Task: estimate the r2SCAN+rVV10 result for Bi(TeO$_{3}$)I in P2$_{1}$/c.
Answer: electron mass (along b) 0.55 m_e, electron mass (normal to the ab plane) 0.95 m_e and electron mass (along a) 3.4 m_e

Q: What does r2SCAN+rVV10 give for ZrTe2 in C2/m?
A: The states at the Fermi level per eV per atom of its element (Zr 4d) is 0.40, the states at the Fermi level per eV per atom of its element (Te 5s) is 0.013 and the states at the Fermi level per eV per atom of its element (Te 5p) is 0.19.